First-principles data

| Crystal | System | Functional | Remark | Mayer bond order of the additional O–Si bond between the two reactants | q_Hirshfeld (first reactant fragment) [e] |
|---|---|---|---|---|---|
| transition state of the gas-phase reaction Al(CH3CH(CH3)O)(CH3)2 + Si(OOH)(OSiH3)3 → Al(OOSi(OSiH3)3)(CH3CH(CH3)O)(CH3) + CH4 | singlet path; second reactant: a molecular model of a hydroperoxide; surface modeled: silica | ωB97X-D3(BJ) | another of the model's groups binds in the highest saddle, which may lie too low | 0.55 | 0.17 |